1. Ba₂Ga₂O₅ [C2/m]: PET-OMAD-S (machine-learned potential) (remark: without LO-TO splitting) top zone-centre optical mode 624 cm-1
2. LiCd₂GaS₄ [I4̄2m], on the lattice of LiZn2GaS4: r2SCAN+D4 (remark: without LO-TO splitting) top zone-centre optical mode 510 cm-1
3. W3Rh5 [Amm2], at 1.5 GPa: r2SCAN (remark: without LO-TO splitting) top zone-centre optical mode 249 cm-1
4. Sr₆AsN [C2/m], -2% uniaxial strain along [100]: r2SCAN (remark: without LO-TO splitting) top zone-centre optical mode 279 cm-1
5. InAsO₃ [R3m]: PET-MAD-S 1.6 (machine-learned potential) (remark: without LO-TO splitting) top zone-centre optical mode 763 cm-1
6. Y₂AsBi [P4/nmm]: HSE06 (remark: without LO-TO splitting) top zone-centre optical mode 255 cm-1
7. Ti₃NbCN₃ [Pmm2]: SevenNet-l3i5 (machine-learned potential) (remark: without LO-TO splitting) top zone-centre optical mode 651 cm-1
8. In4PAsN2 [P-42m]: PET-OMAD-S (machine-learned potential) (remark: without LO-TO splitting) top zone-centre optical mode 455 cm-1